{"formula": "La2Fe4AsPN2", "sg": "Amm2", "xc": "r²SCAN", "transverse speed of sound in a polycrystal [km/s]": 3.273, "elastic Debye temperature [K]": 435.4}
{"formula": "CuSn2SeS3", "sg": "R-3m", "case": "neutral C interstitial, 28-atom cell, from the pure elements", "xc": "GGA-PBEsol", "formation energy [eV]": 2.8}
{"formula": "Zr3Pt5", "sg": "P4/mmm", "case": "Ta substituting for Zr (14-fold site), 1 in 12", "xc": "HSE", "remark": "doubtful", "substitution energy [eV]": 1.0}
{"formula": "TiP2S6", "sg": "R3", "case": "neutral vacant Ti site, 36-atom cell, from the pure elements", "xc": "GGA-PBEsol", "remark": "doubtful: it includes the strain energy of another functional's geometry", "formation energy [eV]": 8.2}
{"formula": "Nb2Rh3Ni3", "sg": "Pmmm", "case": "neutral Rh-on-Ni antisite (next to 4 Nb, 4 Ni and 4 Rh), 32-atom cell, from the pure elements", "xc": "r²SCAN", "formation energy [eV]": -0.4}
{"formula": "TiAu2Al", "case": "(110)-cut slab, about 9 Å thick, with Tl for the outermost Al", "xc": "PBEsol+DMFT", "largest lasting moment of a d shell in the paramagnet [μB]": 0.429, "largest instantaneous moment of a d shell [μB]": 1.698, "mass enhancement of the quasiparticles": 1.316}
{"formula": "Y4Ag4SeS3Te4", "sg": "Cm", "xc": "MACE-MPA-0 (machine-learned potential)", "shear modulus (Hill average) [GPa]": 17.43, "Young's modulus (Hill average) [GPa]": 47.25, "highest zone-centre vibration of the computed cell [cm⁻¹]": 267.7, "energy of mixing from YAgSeTe and YAgSTe in the R-3m structure [meV/atom]": 1.844, "Poisson's ratio (Hill average)": 0.355, "longitudinal speed of sound in a polycrystal [km/s]": 3.675}
{"formula": "In3Ga3Se5Te", "sg": "P3m1", "case": "neutral In-on-Ga antisite (site 1 of 3), 48-atom cell", "xc": "r2SCAN+D3(BJ)", "calculated widest gap near the Fermi level [eV]": 0.751, "calculated gap between filled and empty levels [eV]": 0.751}
{"formula": "TaO2", "sg": "P21/c", "case": "(001) facet, 5.1 Å film", "xc": "MACE-MPA-0 (machine-learned potential)", "surface energy [J/m2]": 0.9}
{"formula": "Ba4In2O", "sg": "I41/amd", "xc": "r²SCAN", "lattice constant a [Å]": 5.515, "lattice constant c [Å]": 30.79, "density [g/cm³]": 5.640, "mean distance to the nearest neighbour [Å]": 2.961, "shortest distance between two atoms [Å]": 2.677}
{"formula": "InAlS2", "sg": "Pnma", "case": "neutral S vacancy (3-fold site), 32-atom cell, from the pure elements", "xc": "MS-PBEl", "remark": "doubtful: it includes the strain energy of another functional's geometry", "formation energy [eV]": 3.5}
{"formula": "AlCu", "sg": "P21/m", "case": "(010) facet, 8.0 Å film", "xc": "HSE12", "remark": "doubtful: it includes the strain energy of another functional's geometry", "surface energy [J/m2]": 1.3}
{"formula": "Ti2Al5", "sg": "P-1", "case": "neutral vacant Al site (site 1 of 3), 28-atom cell", "xc": "r²SCAN", "mean outward shift of the defect site's first shell of neighbours [Å]": 0.002, "largest shift of a host atom [Å]": 0.067}
{"formula": "TiSbSe4", "sg": "C2/m", "case": "two-dimensional (2D) nanosheet, 1 layer", "xc": "r2SCAN+rVV10", "remark": "doubtful", "work function [eV]": 5.7}
{"formula": "La6SbBi5", "sg": "C2/m", "case": "(010) facet, 20.8 Å film", "xc": "rev-vdW-DF2", "work function [eV]": 3.7}
{"formula": "GeSeTe", "sg": "Pmm2", "case": "two-dimensional (2D) nanosheet, 3 layers", "xc": "r2SCAN+rVV10", "remark": "doubtful", "work function [eV]": 4.6}
{"formula": "TaNb2WCo8", "sg": "P3m1", "case": "neutral vacant Co site (site 2 of 4), 36-atom cell", "xc": "r²SCAN", "mean outward shift of the defect site's first shell of neighbours [Å]": -0.084, "largest shift of a host atom [Å]": 0.098}
{"formula": "Hf2Ti2GeSi7", "sg": "C2", "case": "Al replacing Ge, 1 in 4", "xc": "r2SCAN+D3(BJ)", "substitution energy [eV]": 0.2}
{"formula": "Mg2Sn2P3As", "sg": "C2", "case": "Ge substituting for P (site 1 of 2), 1 in 12", "xc": "HISS", "remark": "doubtful", "calculated widest gap near the Fermi level [eV]": 0.819}
{"formula": "ScFeGe", "sg": "I4/mmm", "case": "(001) facet, 12.5 Å film", "xc": "PBEsol+DMFT", "largest lasting moment of a d shell in the paramagnet [μB]": 0.258, "largest instantaneous moment of a d shell [μB]": 1.718, "mass enhancement of the quasiparticles": 1.415}
{"formula": "V5Mo4", "sg": "I4/mmm", "case": "neutral Mo-on-vanadium antisite (next to 4 Mo and 4 V), 27-atom cell", "xc": "r²SCAN", "density of states within about 0.4 eV of the Fermi level [states/eV per atom]": 0.856}
{"formula": "β-Li3TaO4", "case": "Sn replacing Ta, 1 in 4", "xc": "r²SCAN", "net spin moment of the cell [μB]": 1, "largest spin moment on one atom [μB]": 0.358}
{"formula": "Mn2SnS6", "sg": "C2/m", "case": "neutral S vacancy (next to 3 Mn), 27-atom cell", "xc": "HSE", "calculated widest gap near the Fermi level [eV]": 0.511, "calculated gap between filled and empty levels [eV]": 0.000, "net spin moment of the cell [μB]": 20, "largest spin moment on one atom [μB]": 3.913}
{"formula": "double perovskite Sr2CoOsO6", "sg": "I4/m", "case": "(100) facet, 8.2 Å film", "xc": "r2SCAN+rVV10", "density of states within about 0.2 eV of the Fermi level [states/eV per atom]": 0.241, "spin polarisation near the Fermi level [%]": 60.81, "largest spin moment on one atom [μB]": 2.752}
{"formula": "RbCO2", "sg": "Pbam", "case": "(010) surface, 11.3 Å film", "xc": "TASK", "work function [eV]": 3.5}
{"formula": "WVO4", "sg": "Pmn21", "xc": "r²SCAN", "volume [Å³/atom]": 11}
{"formula": "Zr4SnSe10", "case": "Sc substituting for Zr (site 1 of 2) in a sheet, 25% Sc", "xc": "DFT-LDA", "remark": "doubtful", "work function [eV]": 6.3}
{"formula": "Ga8P2As3Sb3", "sg": "Pm", "case": "neutral As-on-Ga antisite (site 6 of 8), 32-atom cell", "xc": "r²SCAN", "calculated gap between filled and empty levels [eV]": 0.000}
{"formula": "PdTe2", "sg": "Pnma", "xc": "SG4", "density of states within about 0.4 eV of the Fermi level [states/eV per atom]": 0.459}
{"formula": "Li2O", "sg": "Pnma", "case": "Ir substituting for Li (4-fold site), 1 in 32", "xc": "r²SCAN", "calculated gap between filled and empty levels [eV]": 1.239}
{"formula": "Cs2SnBr4I2", "sg": "I4/mmm", "xc": "HSE", "lattice constant a [Å]": 8.173, "lattice constant c [Å]": 11.22, "density [g/cm³]": 4.246, "mean distance to the nearest neighbour [Å]": 2.990, "mean distance from Br to its nearest neighbour [Å]": 2.634}
{"formula": "Pb2CdS2Se", "sg": "P1", "case": "Te replacing Se, 1 in 5", "xc": "MS0", "calculated widest gap near the Fermi level [eV]": 1.005, "calculated gap between filled and empty levels [eV]": 1.005}